Relaxed structures from a DFT study of CO2 adsorbed on Ir(211) precovered with 7.3 CO per nm²

They can include metastable forms and reference structures, such as a clean host or a free molecule. Learned potentials proposed many of the starting structures, and made any amorphous part.

A slab (C9Ir72O10), relaxed in rev-vdW-DF2 with the first 36 atoms held:
91
Lattice="10.5678 0 0 -2.1136 10.3543 0 0 0 27.5" pbc="T T F"
Ir 9.511 0.863 6
Ir 7.397 2.589 6
Ir 5.284 4.314 6
Ir 3.17 6.04 6
Ir 1.057 7.766 6
Ir -1.057 9.492 6
Ir 3.523 0 6.788
Ir 1.409 1.726 6.788
Ir -0.705 3.451 6.788
Ir 7.75 5.177 6.788
Ir 5.636 6.903 6.788
Ir 3.523 8.629 6.788
Ir 5.988 0.863 7.575
Ir 3.875 2.589 7.575
Ir 1.761 4.314 7.575
Ir -0.352 6.04 7.575
Ir 8.102 7.766 7.575
Ir 5.988 9.492 7.575
Ir 0 0 8.363
Ir 8.454 1.726 8.363
Ir 6.341 3.451 8.363
Ir 4.227 5.177 8.363
Ir 2.114 6.903 8.363
Ir 0 8.629 8.363
Ir 2.466 0.863 9.151
Ir 0.352 2.589 9.151
Ir 8.806 4.314 9.151
Ir 6.693 6.04 9.151
Ir 4.579 7.766 9.151
Ir 2.466 9.492 9.151
Ir 7.045 0 9.938
Ir 4.932 1.726 9.938
Ir 2.818 3.451 9.938
Ir 0.705 5.177 9.938
Ir -1.409 6.903 9.938
Ir 7.045 8.629 9.938
Ir 9.496 0.845 10.709
Ir 7.383 2.582 10.711
Ir 5.283 4.305 10.71
Ir 3.153 6.022 10.707
Ir 1.047 7.755 10.709
Ir -1.061 9.487 10.706
Ir 1.411 1.714 11.483
Ir 9.849 3.439 11.467
Ir 7.741 5.165 11.523
Ir 5.631 6.887 11.469
Ir 3.505 8.603 11.479
Ir 1.398 10.339 11.506
Ir 5.972 0.866 12.306
Ir 3.872 2.583 12.298
Ir 1.772 4.318 12.272
Ir -0.364 6.036 12.283
Ir 8.095 7.75 12.291
Ir 6.002 9.497 12.294
Ir 6.333 3.44 13.048
Ir 10.559 0.013 13.066
Ir 8.466 1.721 13.06
Ir 4.214 5.189 13.073
Ir -0.027 8.624 13.055
Ir 2.114 6.941 13.263
Ir 0.344 2.596 13.765
Ir 4.617 7.76 13.761
Ir 2.482 9.508 13.818
Ir 2.406 0.808 13.989
Ir 8.788 4.233 13.994
Ir 6.616 5.99 13.997
Ir 4.951 1.762 14.6
Ir 2.788 3.442 14.591
Ir 0.681 5.106 14.558
Ir 9.149 6.883 14.588
Ir 7.073 8.656 14.584
Ir 4.91 10.319 14.602
C 1.957 7.319 15.254
C 8.518 3.634 15.726
C 6.105 5.675 15.746
O 2.148 8.505 15.681
C 2.082 0.37 15.757
O 1.577 6.362 16.006
C 5.14 2.122 16.419
C 2.641 3.692 16.435
C -1.188 6.832 16.438
C 7.387 8.998 16.391
C 4.726 10.129 16.449
O 8.352 3.263 16.806
O 5.798 5.493 16.845
O 1.904 0.121 16.869
O 5.293 2.377 17.536
O 7.598 9.254 17.498
O 2.548 3.853 17.575
O -1.048 6.794 17.584
O 4.586 9.973 17.584

A slab (C9Ir72O10), relaxed in rev-vdW-DF2 with the first 36 atoms held:
91
Lattice="10.5678 0 0 -2.1136 10.3543 0 0 0 27.5" pbc="T T F"
Ir 9.511 0.863 6
Ir 7.397 2.589 6
Ir 5.284 4.314 6
Ir 3.17 6.04 6
Ir 1.057 7.766 6
Ir -1.057 9.492 6
Ir 3.523 0 6.788
Ir 1.409 1.726 6.788
Ir -0.705 3.451 6.788
Ir 7.75 5.177 6.788
Ir 5.636 6.903 6.788
Ir 3.523 8.629 6.788
Ir 5.988 0.863 7.575
Ir 3.875 2.589 7.575
Ir 1.761 4.314 7.575
Ir -0.352 6.04 7.575
Ir 8.102 7.766 7.575
Ir 5.988 9.492 7.575
Ir 0 0 8.363
Ir 8.454 1.726 8.363
Ir 6.341 3.451 8.363
Ir 4.227 5.177 8.363
Ir 2.114 6.903 8.363
Ir 0 8.629 8.363
Ir 2.466 0.863 9.151
Ir 0.352 2.589 9.151
Ir 8.806 4.314 9.151
Ir 6.693 6.04 9.151
Ir 4.579 7.766 9.151
Ir 2.466 9.492 9.151
Ir 7.045 0 9.938
Ir 4.932 1.726 9.938
Ir 2.818 3.451 9.938
Ir 0.705 5.177 9.938
Ir -1.409 6.903 9.938
Ir 7.045 8.629 9.938
Ir 9.502 0.859 10.716
Ir 7.387 2.568 10.717
Ir 5.266 4.294 10.714
Ir 3.162 6.029 10.717
Ir 1.055 7.756 10.699
Ir -1.071 9.48 10.701
Ir 1.394 1.721 11.482
Ir 9.849 3.438 11.522
Ir 7.741 5.16 11.471
Ir 5.617 6.898 11.483
Ir 3.523 8.609 11.486
Ir 1.402 10.347 11.467
Ir 5.999 0.859 12.305
Ir 3.874 2.606 12.307
Ir 1.739 4.311 12.306
Ir -0.351 6.037 12.26
Ir 8.107 7.773 12.256
Ir 5.987 9.482 12.306
Ir 8.443 1.713 13.06
Ir 6.331 3.465 13.076
Ir 4.239 5.17 13.085
Ir 2.096 6.908 13.079
Ir 0.011 8.635 13.116
Ir -2.097 10.338 13.077
Ir 2.465 0.828 13.766
Ir 6.694 6.031 13.762
Ir 2.432 9.475 13.77
Ir 0.327 2.515 13.986
Ir 8.745 4.282 13.995
Ir 4.532 7.71 13.984
Ir 9.121 6.883 14.494
Ir 7.048 0.009 14.598
Ir 4.884 1.661 14.603
Ir 2.83 3.464 14.595
Ir 0.704 5.229 14.598
Ir 7.073 8.602 14.593
C 0.123 1.952 15.738
C 8.233 3.908 15.733
C 4.157 7.303 15.75
C 0.595 5.894 16.335
C 7.423 0.167 16.418
C 2.882 3.832 16.422
C 7.615 8.514 16.373
C 4.789 1.549 16.46
O 0.014 1.607 16.836
O 7.914 3.67 16.817
O 3.932 7.072 16.858
O 0.329 9.576 16.879
O 0.591 6.325 17.412
O 7.655 0.309 17.542
O 7.94 8.502 17.487
O 4.712 1.454 17.61
O 2.951 4.06 17.554
C 0.25 9.53 18.049
O 0.175 9.487 19.211

A slab (C9Ir72O10), relaxed in rev-vdW-DF2 with the first 36 atoms held:
91
Lattice="10.5678 0 0 -2.1136 10.3543 0 0 0 27.5" pbc="T T F"
Ir 9.511 0.863 6
Ir 7.397 2.589 6
Ir 5.284 4.314 6
Ir 3.17 6.04 6
Ir 1.057 7.766 6
Ir -1.057 9.492 6
Ir 3.523 0 6.788
Ir 1.409 1.726 6.788
Ir -0.705 3.451 6.788
Ir 7.75 5.177 6.788
Ir 5.636 6.903 6.788
Ir 3.523 8.629 6.788
Ir 5.988 0.863 7.575
Ir 3.875 2.589 7.575
Ir 1.761 4.314 7.575
Ir -0.352 6.04 7.575
Ir 8.102 7.766 7.575
Ir 5.988 9.492 7.575
Ir 0 0 8.363
Ir 8.454 1.726 8.363
Ir 6.341 3.451 8.363
Ir 4.227 5.177 8.363
Ir 2.114 6.903 8.363
Ir 0 8.629 8.363
Ir 2.466 0.863 9.151
Ir 0.352 2.589 9.151
Ir 8.806 4.314 9.151
Ir 6.693 6.04 9.151
Ir 4.579 7.766 9.151
Ir 2.466 9.492 9.151
Ir 7.045 0 9.938
Ir 4.932 1.726 9.938
Ir 2.818 3.451 9.938
Ir 0.705 5.177 9.938
Ir -1.409 6.903 9.938
Ir 7.045 8.629 9.938
Ir 9.503 0.853 10.713
Ir 7.385 2.57 10.71
Ir 5.267 4.299 10.71
Ir 3.162 6.03 10.713
Ir 1.043 7.746 10.713
Ir -1.074 9.474 10.713
Ir 1.389 1.721 11.483
Ir 9.864 3.43 11.486
Ir 7.745 5.172 11.464
Ir 5.615 6.899 11.486
Ir 3.522 8.608 11.483
Ir 1.405 10.35 11.464
Ir 6.001 0.87 12.295
Ir 3.879 2.603 12.295
Ir 1.757 4.308 12.295
Ir -0.34 6.045 12.299
Ir 8.104 7.779 12.299
Ir 5.983 9.486 12.295
Ir 8.443 1.74 13.076
Ir 6.351 3.464 13.114
Ir 4.243 5.169 13.076
Ir 2.099 6.917 13.085
Ir 0.009 8.64 13.114
Ir -2.096 10.343 13.086
Ir 2.453 0.83 13.766
Ir 8.777 4.296 13.765
Ir 6.68 6.008 13.765
Ir 2.436 9.472 13.766
Ir 0.309 2.529 13.977
Ir 4.529 7.712 13.977
Ir 7.066 0.038 14.586
Ir 4.86 1.638 14.613
Ir 2.851 3.479 14.586
Ir 0.704 5.183 14.588
Ir 9.087 6.815 14.61
Ir 7.051 8.629 14.588
C -0.001 2.169 15.768
C 4.233 7.338 15.768
C 7.348 0.593 16.343
C 3.337 3.866 16.343
C 4.639 1.368 16.438
C 0.889 5.372 16.435
C 8.835 6.506 16.43
C 7.195 8.846 16.436
O -0.187 1.987 16.891
O 4.086 7.122 16.891
O 1.398 8.507 16.931
C 0.49 9.244 16.933
O -0.41 9.99 16.929
O 7.556 0.998 17.405
O 3.692 4.151 17.406
O 8.64 6.267 17.543
O 4.47 1.161 17.564
O 1.009 5.5 17.577
O 7.295 8.988 17.578

A slab (C9Ir72O10), relaxed in rev-vdW-DF2 with the first 36 atoms held:
91
Lattice="10.5678 0 0 -2.1136 10.3543 0 0 0 27.5" pbc="T T F"
Ir 9.511 0.863 6
Ir 7.397 2.589 6
Ir 5.284 4.314 6
Ir 3.17 6.04 6
Ir 1.057 7.766 6
Ir -1.057 9.492 6
Ir 3.523 0 6.788
Ir 1.409 1.726 6.788
Ir -0.705 3.451 6.788
Ir 7.75 5.177 6.788
Ir 5.636 6.903 6.788
Ir 3.523 8.629 6.788
Ir 5.988 0.863 7.575
Ir 3.875 2.589 7.575
Ir 1.761 4.314 7.575
Ir -0.352 6.04 7.575
Ir 8.102 7.766 7.575
Ir 5.988 9.492 7.575
Ir 0 0 8.363
Ir 8.454 1.726 8.363
Ir 6.341 3.451 8.363
Ir 4.227 5.177 8.363
Ir 2.114 6.903 8.363
Ir 0 8.629 8.363
Ir 2.466 0.863 9.151
Ir 0.352 2.589 9.151
Ir 8.806 4.314 9.151
Ir 6.693 6.04 9.151
Ir 4.579 7.766 9.151
Ir 2.466 9.492 9.151
Ir 7.045 0 9.938
Ir 4.932 1.726 9.938
Ir 2.818 3.451 9.938
Ir 0.705 5.177 9.938
Ir -1.409 6.903 9.938
Ir 7.045 8.629 9.938
Ir 9.504 0.846 10.708
Ir 7.381 2.572 10.709
Ir 5.277 4.31 10.704
Ir 3.153 6.025 10.716
Ir 1.046 7.745 10.714
Ir -1.064 9.479 10.709
Ir 1.41 1.707 11.488
Ir 9.857 3.446 11.458
Ir 7.736 5.177 11.483
Ir 5.622 6.887 11.504
Ir 3.507 8.614 11.47
Ir 1.391 10.346 11.472
Ir 5.986 0.875 12.291
Ir 3.866 2.578 12.296
Ir 1.774 4.321 12.293
Ir -0.34 6.058 12.296
Ir 8.095 7.756 12.301
Ir 5.995 9.478 12.302
Ir 10.555 0.009 13.065
Ir 8.467 1.733 13.091
Ir 6.358 3.441 13.066
Ir 4.221 5.156 13.051
Ir 0.018 8.609 13.077
Ir 2.128 6.89 13.251
Ir 0.316 2.577 13.754
Ir 8.796 4.281 13.751
Ir 4.588 7.78 13.803
Ir 2.443 9.523 13.762
Ir 2.408 0.787 13.988
Ir 6.646 5.971 13.982
Ir 4.949 1.755 14.583
Ir 2.794 3.426 14.58
Ir 9.155 6.895 14.582
Ir 7.077 8.662 14.593
Ir 4.885 10.314 14.601
Ir 0.521 4.976 14.878
C 2.533 6.824 15.238
O 3.685 7.244 15.628
C 2.114 0.339 15.758
C 6.299 5.582 15.759
O 1.707 6.339 16.064
C 5.312 2.132 16.375
C 2.842 3.663 16.431
C -0.166 4.159 16.39
C -1.132 7.05 16.422
C 7.337 9.074 16.393
C 4.649 10.031 16.432
O 1.952 0.08 16.871
O 6.1 5.365 16.874
O -0.593 3.655 17.335
O 5.585 2.396 17.466
O 7.53 9.381 17.49
O 2.876 3.824 17.575
O -0.933 7.157 17.555
O 4.466 9.817 17.55

A slab (C9Ir72O10), relaxed in rev-vdW-DF2 with the first 36 atoms held:
91
Lattice="10.5678 0 0 -2.1136 10.3543 0 0 0 27.5" pbc="T T F"
Ir 9.511 0.863 6
Ir 7.397 2.589 6
Ir 5.284 4.314 6
Ir 3.17 6.04 6
Ir 1.057 7.766 6
Ir -1.057 9.492 6
Ir 3.523 0 6.788
Ir 1.409 1.726 6.788
Ir -0.705 3.451 6.788
Ir 7.75 5.177 6.788
Ir 5.636 6.903 6.788
Ir 3.523 8.629 6.788
Ir 5.988 0.863 7.575
Ir 3.875 2.589 7.575
Ir 1.761 4.314 7.575
Ir -0.352 6.04 7.575
Ir 8.102 7.766 7.575
Ir 5.988 9.492 7.575
Ir 0 0 8.363
Ir 8.454 1.726 8.363
Ir 6.341 3.451 8.363
Ir 4.227 5.177 8.363
Ir 2.114 6.903 8.363
Ir 0 8.629 8.363
Ir 2.466 0.863 9.151
Ir 0.352 2.589 9.151
Ir 8.806 4.314 9.151
Ir 6.693 6.04 9.151
Ir 4.579 7.766 9.151
Ir 2.466 9.492 9.151
Ir 7.045 0 9.938
Ir 4.932 1.726 9.938
Ir 2.818 3.451 9.938
Ir 0.705 5.177 9.938
Ir -1.409 6.903 9.938
Ir 7.045 8.629 9.938
Ir 9.503 0.853 10.714
Ir 7.385 2.569 10.711
Ir 5.267 4.298 10.711
Ir 3.162 6.03 10.714
Ir 1.045 7.746 10.71
Ir -1.074 9.476 10.71
Ir 1.389 1.721 11.485
Ir 9.863 3.43 11.485
Ir 7.746 5.173 11.463
Ir 5.615 6.898 11.485
Ir 3.522 8.608 11.485
Ir 1.406 10.35 11.463
Ir 6.002 0.869 12.296
Ir 3.878 2.603 12.296
Ir 1.755 4.308 12.296
Ir -0.339 6.046 12.296
Ir 8.105 7.78 12.296
Ir 5.984 9.484 12.296
Ir 8.441 1.741 13.081
Ir 6.35 3.463 13.114
Ir 4.245 5.167 13.081
Ir 2.099 6.919 13.081
Ir 0.009 8.639 13.109
Ir -2.095 10.343 13.081
Ir 2.454 0.83 13.765
Ir 8.777 4.293 13.763
Ir 6.678 6.007 13.764
Ir 2.436 9.473 13.765
Ir 0.308 2.531 13.979
Ir 4.532 7.711 13.98
Ir 7.06 0.028 14.586
Ir 4.857 1.634 14.615
Ir 2.843 3.472 14.586
Ir 0.719 5.204 14.588
Ir 9.076 6.801 14.617
Ir 7.07 8.649 14.588
C 0.03 2.152 15.77
C 4.215 7.363 15.77
C 7.327 0.458 16.38
C 4.606 1.327 16.433
C 3.218 3.823 16.378
C 0.957 5.656 16.379
C 8.783 6.443 16.42
C 7.471 8.975 16.376
O -0.12 1.933 16.893
O 4.029 7.174 16.893
O 0.375 9.079 16.944
O 7.52 0.779 17.474
O 3.499 4.079 17.47
O 1.132 5.989 17.473
O 8.569 6.182 17.525
O 7.766 9.216 17.469
O 4.418 1.098 17.55
C 0.358 9.073 18.118
O 0.338 9.066 19.282

A slab (C8Ir72O8), relaxed in rev-vdW-DF2 with the first 36 atoms held:
88
Lattice="10.5678 0 0 -2.1136 10.3543 0 0 0 27.5" pbc="T T F"
Ir 9.511 0.863 6
Ir 7.397 2.589 6
Ir 5.284 4.314 6
Ir 3.17 6.04 6
Ir 1.057 7.766 6
Ir -1.057 9.492 6
Ir 3.523 0 6.788
Ir 1.409 1.726 6.788
Ir -0.705 3.451 6.788
Ir 7.75 5.177 6.788
Ir 5.636 6.903 6.788
Ir 3.523 8.629 6.788
Ir 5.988 0.863 7.575
Ir 3.875 2.589 7.575
Ir 1.761 4.314 7.575
Ir -0.352 6.04 7.575
Ir 8.102 7.766 7.575
Ir 5.988 9.492 7.575
Ir 0 0 8.363
Ir 8.454 1.726 8.363
Ir 6.341 3.451 8.363
Ir 4.227 5.177 8.363
Ir 2.114 6.903 8.363
Ir 0 8.629 8.363
Ir 2.466 0.863 9.151
Ir 0.352 2.589 9.151
Ir 8.806 4.314 9.151
Ir 6.693 6.04 9.151
Ir 4.579 7.766 9.151
Ir 2.466 9.492 9.151
Ir 7.045 0 9.938
Ir 4.932 1.726 9.938
Ir 2.818 3.451 9.938
Ir 0.705 5.177 9.938
Ir -1.409 6.903 9.938
Ir 7.045 8.629 9.938
Ir 9.494 0.842 10.714
Ir 7.38 2.574 10.717
Ir 5.282 4.305 10.716
Ir 3.161 6.024 10.702
Ir 1.048 7.762 10.7
Ir -1.066 9.481 10.717
Ir 1.407 1.706 11.483
Ir 9.848 3.439 11.471
Ir 7.739 5.16 11.522
Ir 5.635 6.887 11.482
Ir 3.517 8.621 11.467
Ir 1.39 10.351 11.486
Ir 5.982 0.873 12.306
Ir 3.865 2.586 12.306
Ir 1.767 4.322 12.256
Ir -0.356 6.041 12.26
Ir 8.104 7.744 12.305
Ir 6.005 9.493 12.306
Ir 10.559 0.01 13.085
Ir 8.469 1.718 13.076
Ir 6.33 3.437 13.06
Ir 4.209 5.19 13.076
Ir 2.118 6.916 13.122
Ir 0.008 8.613 13.08
Ir 0.344 2.588 13.762
Ir 4.545 7.759 13.767
Ir 2.457 9.455 13.771
Ir 2.42 0.807 13.982
Ir 8.787 4.246 13.996
Ir 6.627 6.002 13.982
Ir 0.691 5.135 14.493
Ir 4.938 1.73 14.598
Ir 2.789 3.479 14.592
Ir -1.359 6.91 14.597
Ir 7.053 8.642 14.594
Ir 4.879 10.297 14.603
C 2.081 0.372 15.749
C 8.523 3.662 15.732
C 6.129 5.677 15.737
C -0.713 6.928 16.346
C 4.999 2.13 16.419
C 2.61 4.047 16.361
C 7.405 8.767 16.422
C 4.814 10.219 16.465
O 8.35 3.295 16.813
O 5.826 5.489 16.835
O 1.885 0.115 16.857
O -0.311 6.997 17.43
O 5.08 2.386 17.543
O 2.551 4.4 17.462
O 7.618 8.882 17.552
O 4.76 10.159 17.617
